First-principles data

α-Ti (P63/mmc), He migration by the interstitial mechanism, path: the lowest for long-range travel | r²SCAN (remark: a rival form or path lies close; the same calculation in PBEsol missed its lab check) | lowest principal value of the elastic dipole difference, saddle point minus orientation-averaged ground state (positive = expansive): -1.8 eV | ΔP_2 (ΔP_1 ≤ ΔP_2 ≤ ΔP_3), principal values of the saddle-point elastic dipole minus the orientation-averaged ground-state dipole, positive = expansive: -0.5 eV | largest principal value of the saddle-point elastic dipole tensor relative to the orientationally averaged ground-state dipole tensor (positive for lattice expansion): 2.5 eV
anatase (titanium dioxide), Au diffusing interstitially, path: the lowest for long-range travel, charge +3 | PBEsol (remark: not checked against measurements) | lowest principal value of the elastic dipole difference, saddle point minus orientation-averaged ground state (positive = expansive): -4.7 eV | ΔP_2 (ΔP_1 ≤ ΔP_2 ≤ ΔP_3), principal values of the saddle-point elastic dipole minus the orientation-averaged ground-state dipole, positive = expansive: 4.0 eV | largest principal value of the saddle-point elastic dipole tensor relative to the orientationally averaged ground-state dipole tensor (positive for lattice expansion): 9.4 eV
alpha-calcium fluoride, diffusion of the Cd_Ca-V_Ca complex, path: the lowest for long-range travel, charge -2 | HSE06 (remark: a rival form or path lies close; not checked against measurements) | lowest principal value of the elastic dipole difference, saddle point minus orientation-averaged ground state (positive = expansive): -1.5 eV | ΔP_2 (ΔP_1 ≤ ΔP_2 ≤ ΔP_3), principal values of the saddle-point elastic dipole minus the orientation-averaged ground-state dipole, positive = expansive: 7.8 eV | largest principal value of the saddle-point elastic dipole tensor relative to the orientationally averaged ground-state dipole tensor (positive for lattice expansion): 12.5 eV
disilicon dinitride oxide (Cmc21, #36), C diffusing interstitially, path: the lowest for long-range travel along one line, charge -2 | PBEsol (remark: a rival form or path lies close; not checked against measurements) | lowest principal value of the elastic dipole difference, saddle point minus orientation-averaged ground state (positive = expansive): -11.5 eV | ΔP_2 (ΔP_1 ≤ ΔP_2 ≤ ΔP_3), principal values of the saddle-point elastic dipole minus the orientation-averaged ground-state dipole, positive = expansive: -5.0 eV | largest principal value of the saddle-point elastic dipole tensor relative to the orientationally averaged ground-state dipole tensor (positive for lattice expansion): 6.8 eV
magnesium oxide, Au diffusing interstitially, path: the lowest for long-range travel, charge -1 | r²SCAN (remark: a rival form or path lies close; not checked against measurements) | lowest principal value of the elastic dipole difference, saddle point minus orientation-averaged ground state (positive = expansive): -16.8 eV | ΔP_2 (ΔP_1 ≤ ΔP_2 ≤ ΔP_3), principal values of the saddle-point elastic dipole minus the orientation-averaged ground-state dipole, positive = expansive: 5.9 eV | largest principal value of the saddle-point elastic dipole tensor relative to the orientationally averaged ground-state dipole tensor (positive for lattice expansion): 14.8 eV
rhombohedral lanthanum aluminate (R-3c, #167), Co diffusing interstitially, path: the lowest for long-range travel, charge 0 | PBEsol (remark: rough, as the host's stress is far from linear; a rival form or path lies close; the supercell may bias an open shell's anisotropy; depends on the cell's size; not checked against measurements) | lowest principal value of the elastic dipole difference, saddle point minus orientation-averaged ground state (positive = expansive): 0.5 eV | ΔP_2 (ΔP_1 ≤ ΔP_2 ≤ ΔP_3), principal values of the saddle-point elastic dipole minus the orientation-averaged ground-state dipole, positive = expansive: 6.3 eV | largest principal value of the saddle-point elastic dipole tensor relative to the orientationally averaged ground-state dipole tensor (positive for lattice expansion): 12.1 eV
rock-salt tantalum carbide, diffusion of the Cu_Ta-V_Ta complex, path: the lowest for long-range travel | PBEsol (remark: a rival form or path lies close; not checked against measurements) | lowest principal value of the elastic dipole difference, saddle point minus orientation-averaged ground state (positive = expansive): 5.5 eV | ΔP_2 (ΔP_1 ≤ ΔP_2 ≤ ΔP_3), principal values of the saddle-point elastic dipole minus the orientation-averaged ground-state dipole, positive = expansive: 11.8 eV | largest principal value of the saddle-point elastic dipole tensor relative to the orientationally averaged ground-state dipole tensor (positive for lattice expansion): 27.7 eV
zinc-blende GaP (F-43m), Sb migration by the interstitial mechanism, path: the lowest for long-range travel, charge -1 | HSE06 (remark: a rival form or path lies close; not checked against measurements) | lowest principal value of the elastic dipole difference, saddle point minus orientation-averaged ground state (positive = expansive): -11.9 eV | ΔP_2 (ΔP_1 ≤ ΔP_2 ≤ ΔP_3), principal values of the saddle-point elastic dipole minus the orientation-averaged ground-state dipole, positive = expansive: 2.9 eV | largest principal value of the saddle-point elastic dipole tensor relative to the orientationally averaged ground-state dipole tensor (positive for lattice expansion): 5.1 eV